DFT results

Formula & Space group & Case & Functional & Remark & Result \\
\hline
gaseous PtBr4⁺ & - & quartet, cation of: platinum tetrabromide & ωB97X-D3(BJ) & a ground state's spin is unsure & minimum Pt–Br distance between central atom and ligand 2.333 Å; maximum Pt–Br distance (central atom to ligand) 2.392 Å; minimum bond angle θ(Br–Pt–Br) 71 °; largest Br–Pt–Br bond angle 169 ° \\
the reaction Ru(dmbd)(CO)3* → Ru(CO)3* + dmbd* on Ru(0001) precovered with 7.5 O per nm² & - & 1.59 nm² cell, dmbd: 2,3-dimethylbutadiene & harmonic transition-state theory on RPBE//rev-vdW-DF2 & a lower path may have been missed; only an estimate, as no saddle converged; may be too fast, as any rise to the separated fragments isn't counted & log10(reaction probability per collision from the gas) at 300 °C, site blocking by the layer ignored -17.2 \\
Si(100)-(2×1), with one H on each dimer atom & - & etch step (*Si)SiF3 + HF(g) → *SiH + SiF4(g) (HF breaking the last Si-Si back bond; once the site has reacted with 2 HF), 1.18 nm² cell & r²SCAN+rVV10 & - & ΔE_ZPE for the barrier measured from the adsorbed state -0.12 eV; difference in zero-point vibrational energy between the transition state and the separated reactants -0.06 eV; ZPE correction to E_ads before reaction 0.06 eV; difference in zero-point vibrational energy between the separated products and the separated reactants 0.02 eV \\
periclase (MgO) & - & Cr in an interstitial position (Cr_i) & r²SCAN with HSE06 band edges & a lower state may be missing; less sure for a partly filled d or f shell; the host's gap may be too narrow & (2+/+) defect level above the top of the valence band 3.75 eV; (2+/+) defect level below the bottom of the conduction band 2.79 eV; (+/0) defect level above the top of the valence band 5.74 eV; (+/0) defect level below the bottom of the conduction band 0.79 eV \\
ferroelectric orthorhombic HfO2 & - & Si–vacancy complex (SiHf–VO), in its lowest form at each charge & HSE06 hybrid DFT & not checked against measurements & relaxation volume at charge +2, Fermi level at the top of the valence band -2.2 Å^3; trace of the relaxation volume tensor for q = +2, EF at the CBM 0.6 Å^3; rate of change of the formation energy with equibiaxial tensile strain in (001), charge +2, Fermi level at the top of the valence band 43 meV/%; formation energy change per unit tensile strain under [100] uniaxial stress, q = +2, EF at the valence band maximum -38 meV/% \\
gaseous TeCl(NCO) & - & name: chloro(isocyanato)tellurium & ωB97M-V//ωB97X-D3(BJ) & - & Te 5p character of the excess-electron orbital in the relaxed anion 84 %; Cl 3p character of the excess-electron orbital in the relaxed anion 9 %; RMS radius of the excess-electron orbital in the relaxed anion 1.9 Å \\
Ru(0001), with a full layer of H in fcc hollows versus amorphous SiO2 with 4.1 OH per nm² & - & initial uptake of HfCl4 with no inhibitor, precursor at 10 Pa & transition-state theory on optB88-vdW//r²SCAN+rVV10 (no better than guessing on published processes) & r2SCAN+rVV10 missed its lab check on sticking probabilities; first steps on ideal surfaces, not a film's selectivity; one patch of a glass that a learned potential made; the limits are for a further step that takes 1 s or no time; the slab has a lower form; this approach missed its lab check on selectivity & lower limit of log10 of the uptake rate on H-covered Ru over that on SiO2 (150 °C) -17.9; lower limit of log10 of the uptake rate on H-covered Ru over that on SiO2 (250 °C) -17.7; lower limit of log10 of the uptake rate on H-covered Ru over that on SiO2 (350 °C) -17.5; upper limit of log10 of the uptake rate on H-covered Ru over that on SiO2 (150 °C) -12.7; upper limit of log10 of the uptake rate on H-covered Ru over that on SiO2 (250 °C) -11.1; upper limit of log10 of the uptake rate on H-covered Ru over that on SiO2 (350 °C) -10.0 \\
a-In–Ga–Zn–O with cation ratio In:Ga:Zn = 3:1:2 & - & O atom (bonded to 2 In and 2 Zn at 1.89 to 2.40 Å), defect-free, quenched sample 7 & r2SCAN meta-GGA & such values missed their lab check; a learned potential made the glass & C_Q (e²qQ/h) of ¹⁷O -2.36 MHz; EFG asymmetry parameter η 0.08 \\
reaction Mo(N(CH3)2)4(g) + 2 SiH3CH3(g) → MoSi2(s) + 2 HN(CH3)2(g) + 2 CH3NCH2(g) + 2 H2(g) + 2 CH4(g) & - & - & optB88-vdW//rev-vdW-DF2 & this method missed its lab check, putting depositions too far uphill & reaction energy (electronic) -0.84 eV; free energy of reaction, ΔGr, at 200 °C and a partial pressure of 1 bar for each gas -4.03 eV; free energy of reaction, ΔGr, at 300 °C and a partial pressure of 1 bar for each gas -4.67 eV; free energy of reaction, ΔGr, at 400 °C and a partial pressure of 1 bar for each gas -5.30 eV \\
β-Si3N4(0001) with 6.0 NH2 and 6.0 NH per nm² & - & reaction N-H* + SiH(NMe2)3 → N-Si(NMe2)3* + H2 (first ligand exchange), 1.50 nm² cell & r²SCAN+rVV10 & this method missed its lab check on barriers & activation barrier relative to the adsorbed state 1.96 eV; saddle-point energy relative to the separated reactants 1.33 eV; barrier for the back reaction of the adsorbed products 1.50 eV \\
3C-SiC & F-43m, #216 & Sn substituting for C (SnC), neutral & HSE06 hybrid DFT & - & distance between Sn and its 4 nearest Si neighbours 2.27 Å; Sn–Si stretching force constant for the 4 nearest Si neighbors 18.7 eV/Å² \\
the reaction CH3NC(CH3)NC* → CH3CNCH3* + CN* on Cu(111) & - & - & harmonic transition-state theory on rev-vdW-DF2 & this method missed its lab check on barriers & log10(kf/s⁻¹) at 200 °C -0.8; log10(kf/s⁻¹) at 300 °C 1.7; log10(kf/s⁻¹) at 400 °C 3.4; log10 of the site-normalized backward rate constant in s⁻¹ at unit coverages, 300 °C 1.7 \\
Cl replacing Ni at the (110) twin boundary in NiSi with the MnP structure & - & substituting on the most compressed Ni site, one solute atom per 0.68 nm² & r2SCAN meta-GGA & not checked against measurements & segregation energy relative to a substitutional site in bulk NiSi (negative = favorable segregation) -0.03 eV \\
a-TiO2 with a surface OH coverage of 4.1 per nm² & - & reaction O-[C4H12NSi]* + Hf(NMe2)4 → O-Hf(NMe2)3* + [C4H12NSi]NMe2* (Hf(NMe2)4 = tetrakis(dimethylamido)hafnium) at a full inhibitor layer of bis(dimethylamino)dimethylsilane (bound by SiMe2(NMe2)2 + H* → SiC4H12N* + C2H7N; 2.0 per nm²), 1.46 nm² cell & HSE06-D3(BJ)//r²SCAN+rVV10 & not checked against measurements; one patch of a glass that a learned potential made & E(adsorbed products) − E(separated reactants) -0.77 eV \\
gas-phase reaction LaCl3(CO) → LaCl3 + CO & - & - & ωB97M(2)//PBE0-D3(BJ) & not checked against measurements & ΔH_diss(298 K) of the bond 46.4 kJ mol⁻¹ \\
H-free amorphous silicon oxycarbide with 9 at.% C (Si42C10O64 model) & - & reaction Si-O + H2O → Si-OH + H-O of one molecule with one Si-O bond, at one 1.68 Å bond picked for a low transition state and for a low product, with the attacked Si bonded to 3 O and 1 C, and the leaving O to 2 Si at an angle of 125° to the bond, before the molecule comes & r²SCAN+rVV10 & the glass is a bond-switching model & net Bader charge of the silicon atom under attack 3.14 e; leaving O Bader charge -1.61 e \\